r²SCAN predicts that an O atom (bonded to 3 In and 1 Ga; 3.55 Å from the defect) at an O vacancy holding one H (charge -1; as H on metal; the missing O was bonded to 4 In; nearest metals In at 2.0 Å, In at 2.2 Å, In at 2.4 Å, In at 2.6 Å and Ga at 3.4 Å) in amorphous In-Ga oxide (In:Ga = 2:1) (remark: such values missed their lab check; a learned potential made the glass; it may ionize in a larger cell; metals trap two of the electrons, and in HSE06 such forms are almost never as stable as charge +1; includes a lasting rearrangement of the glass) has a quadrupole coupling C_Q of ¹⁷O of 2.42 MHz and a field-gradient asymmetry η of 0.85.
PBEsol ΔSCF on r2SCAN+rVV10 geometries predicts that a Si atom (bonded to N and 3 C) of intact adsorbed SiMe3(NMe2) on bare hexagonal La2O3(0001) (coverage 0.83 per nm²) (remark: its lab check passed, but had no case like this; a little less sure, as it converged slowly) has a core-level Si 2p3/2 binding energy (from the vacuum level of the adsorbate-free surface, calibrated to one measured line) of 105.51 eV.